{"compound": "LuAlTa2O8", "space_group": "P2/m", "method": "DFT (r2SCAN)", "average distance from the Lu site to its 6 nearest neighbors [Å]": 2.181}